{"compound": "Mn diffusion along the symmetric tilt grain boundary of hcp Ru with boundary plane (11-24) and tilt axis [1-100]", "method": "GGA-PBEsol", "remark": "the same calculation in r2SCAN missed its lab check", "migration barrier of the pair of substitutional Mn and a vacancy on Ru sites (along [1-100]) [eV]": 1.79, "migration barrier of the pair of substitutional Mn and a vacancy on Ru sites (along [22-4-3]) [eV]": 1.66, "migration barrier of the Mn interstitial or interstitialcy (along [1-100]) [eV]": 2.76, "migration barrier of the Mn interstitial or interstitialcy (along [22-4-3]) [eV]": 2.05}
{"compound": "α-Al₂O₃", "system": "copper-magnesium pair (Cuᵢ–Mg_{Al}), charge -1, spin 1/2, about C3 symmetry, nucleus: O with 3 Al at 1.79 to 1.88 Å and 1 Cu at 2.14 Å, 2.38 Å from the atom with the most spin, mean of 3 alike", "method": "HSE06 hybrid DFT", "remark": "this charge is never the stable one", "principal ¹⁷O hyperfine value (smallest in size) [MHz]": -158, "principal ¹⁷O hyperfine value (middle in size) [MHz]": -158, "principal ¹⁷O hyperfine value (largest in size) [MHz]": -204, "core-polarization part of the isotropic ¹⁷O hyperfine coupling [MHz]": 9.86}
{"compound": "AlSb", "space_group": "F-43m, cubic", "system": "antimony vacancy in the core of the 30° Sb-core Shockley partial, Burgers vector 1/6⟨112⟩, line along ⟨110⟩, glide plane (111), core structure: glide set, with its core atoms paired along the line, one defect per 17.5 Å of line", "method": "r2SCAN meta-GGA", "remark": "this method missed its lab check in Si; includes the potential of a charged line, which depends on the cell", "binding energy to the dislocation (positive if they attract, Fermi level 0.14 eV above the valence band) [eV]": 1.15, "binding energy to the dislocation (positive if they attract, Fermi level 0.78 eV above the valence band) [eV]": 1.80}
{"compound": "h-BN", "space_group": "P63/mmc", "system": "Be on B's site next to a vacancy of B, at the measured lattice, charge -1, spin 1/2, about C1 symmetry, nucleus: N with 2 B at 1.39 to 1.41 Å, with the most spin", "method": "HSE06 hybrid DFT", "principal ¹⁴N hyperfine value (smallest in size) [MHz]": 23.7, "principal ¹⁴N hyperfine value (middle in size) [MHz]": 27.1, "principal ¹⁴N hyperfine value (largest in size) [MHz]": 146, "core-polarization part of the isotropic ¹⁴N hyperfine coupling [MHz]": -40.1}
{"compound": "an As vacancy near the interface of Al2O3 on In-terminated InAs(001)", "system": "8.2 Å into the InAs from interface 2, the lower cation-terminated (001) face of InAs against Al2O3, at a site bonded to 4 In", "method": "HISS", "remark": "one site in one model; includes a wider rearrangement of the stack; a charge may be bound only by the small cell; the same calculation in HSE06 missed its lab check", "effective correlation energy U (charge -2) [eV]": 0.04}
{"compound": "OZn", "system": "chromium at the zinc position, defect conc. 1E20/cm3, q = +1, 3 unpaired e⁻, directional avg., excl. free-carrier scattering", "method": "HSE06 (partly with r2SCAN force constants) + T-matrix and Boltzmann transport", "remark": "the same calculation in r2SCAN missed its lab check on dopants that give free carriers; the defect's scattering is probably a little low; leaves out scattering by the defect's spin or reorientation", "lattice thermal conductivity at 300 K (with only the defect's force-constant change) [W/(m K)]": 37.8}
{"compound": "monoclinic ZrO2", "space_group": "P21/c", "system": "Ge on Zr's site next to Si on Zr's site, charge 0, C1 symmetry, local vibrational mode: the highest of 2, mainly a stretch of O-Si", "method": "HSE06 at r2SCAN's lattice", "remark": "its lab check passed, but had no case like this", "harmonic wavenumber [cm-1]": 940}
{"compound": "ZnEt2 adsorbed on AlN(0001), with OH on three in four of the top Al atoms and H2O on the rest", "system": "not dissociated, surface concentration 1.00E14 cm-2", "method": "ωB97M-V//r2SCAN+rVV10", "remark": "not checked against measurements; the slab has an unscreened polarization field; the surface is metastable, as it has a lower form", "adsorption energy (negative if bound) [eV]": -0.72}
{"compound": "the reaction Si3H8* → SiH3SiHSiH3* + H* on Ni/Si-terminated NiSi(111) precovered with 1.7 CH2CHCH2 per nm²", "system": "1.16 nm² cell", "method": "rev-vdW-DF2", "remark": "getting through the layer probably has a higher barrier", "Si-H distance in the transition state (breaking bond) [Å]": 1.94, "magnitude of the transition state's imaginary frequency (rigid slab) [cm-1]": 127, "net Bader charge on the adsorbate in the transition state [e]": -0.43, "zero-point correction to the forward barrier [eV]": -0.08}
{"compound": "a-InGaO (In:Ga = 1:2)", "system": "In atom (bonded to 6 O; 3.65 Å from the defect) at interstitial H (charge +1; as a hydroxyl; nearest metals Ga at 2.4 Å, Ga at 2.4 Å, Ga at 3.0 Å, Ga at 3.1 Å and In at 3.4 Å)", "method": "LAK on r2SCAN geometries", "remark": "such values missed their lab check, which had only other elements; a learned potential made the glass; the sign means little, as η is near 1", "quadrupole coupling C_Q of ¹¹⁵In [MHz]": -224}
{"compound": "amorphous multicomponent oxide with In, Ga and Zn cations in a mole ratio of 1:3:2", "system": "In atom (bonded to 5 O; 2.82 Å from the defect) at interstitial H (charge -1; as a hydroxyl; nearest metals Ga at 2.4 Å, Ga at 2.7 Å, Ga at 2.7 Å, Zn at 2.7 Å and Zn at 2.7 Å)", "method": "HSE06 on r2SCAN geometries", "remark": "such values missed their lab check, which had only other elements; a learned potential made the glass; metals trap two of the electrons, and in HSE06 such forms are almost never as stable as charge +1; includes a lasting rearrangement of the glass", "quadrupole coupling C_Q of ¹¹⁵In [MHz]": -114}
{"compound": "amorphous BN (sp²-bonded) containing one interstitial Co atom", "system": "averaged over the lowest-energy site in each cell", "method": "r2SCAN meta-GGA", "remark": "not checked against measurements; the glass is a bond-switching model; the guest binds to a flaw of the glass in some cells", "transition level above valence band (+1/-1) [eV]": 0.89}